K2NiCl6 (Fm-3m) | an optimally tuned hybrid (PBE-based) | calculated lowest direct band gap minus fundamental band gap from the optimally tuned hybrid: 0.03 eV | tuned percentage of short-range HF exchange: 32.2 % | spread of the Wannier function used for tuning: 3.07 Å²
anti-K2NiF4-type Ca4Sb2O | an optimally tuned hybrid (PBE-based, with a spin-orbit correction) | calculated lowest direct band gap minus fundamental band gap from the optimally tuned hybrid: 0.31 eV
beta-boron oxide | an optimally tuned hybrid (PBE-based) | calculated lowest direct band gap minus fundamental band gap from the optimally tuned hybrid: 0.22 eV | tuned percentage of short-range HF exchange: 37.9 % | spread of the Wannier function used for tuning: 0.77 Å²
NaLiSi3O7 (C222_1) | an optimally tuned hybrid (PBE-based) | calculated lowest direct band gap minus fundamental band gap from the optimally tuned hybrid: 0.06 eV | tuned percentage of short-range HF exchange: 38.0 % | spread of the Wannier function used for tuning: 1.05 Å²
Ba2CuO2Cl (R3m) | an optimally tuned hybrid (PBE-based, with a spin-orbit correction) | calculated lowest direct band gap minus fundamental band gap from the optimally tuned hybrid: 0.02 eV
Mg2PoTe (I-42d) | an optimally tuned hybrid (PBE-based, with a spin-orbit correction) | calculated lowest direct band gap minus fundamental band gap from the optimally tuned hybrid: 0.00 eV
hexagonal yttrium oxysulfide | an optimally tuned hybrid (PBE-based, with a spin-orbit correction) | calculated lowest direct band gap minus fundamental band gap from the optimally tuned hybrid: 0.22 eV
delafossite CuGaO2 (R-3m) | an optimally tuned hybrid (PBE-based, with a spin-orbit correction) | calculated lowest direct band gap minus fundamental band gap from the optimally tuned hybrid: 1.36 eV
lutetium oxychloride (LuOCl) (R-3m) | an optimally tuned hybrid (PBE-based, with a spin-orbit correction) | calculated lowest direct band gap minus fundamental band gap from the optimally tuned hybrid: 0.23 eV
Mg2AsN3 (Cc) | an optimally tuned hybrid (PBE-based, with a spin-orbit correction) | calculated lowest direct band gap minus fundamental band gap from the optimally tuned hybrid: 0.00 eV
Cs2PbHgF6 (Fm-3m) | an optimally tuned hybrid (PBE-based, with a spin-orbit correction) | calculated lowest direct band gap minus fundamental band gap from the optimally tuned hybrid: 0.89 eV
Cs2AgIBr2 (Pnma) | an optimally tuned hybrid (PBE-based, with a spin-orbit correction) | calculated lowest direct band gap minus fundamental band gap from the optimally tuned hybrid: 0.00 eV